Computed values

When monoclinic Sc₆C₂O₃ (space group C2/m) is calculated with r²SCAN, the V/N is 12.9 Å3/atom.